DFT results

cubic WO₃, under biaxial strain of +1% in the (001) plane by DFT (PBEsol) => calculated energy band gap 0.5 eV [experiment: WO3 (P21/c): band gap 2.8 eV (n-type)]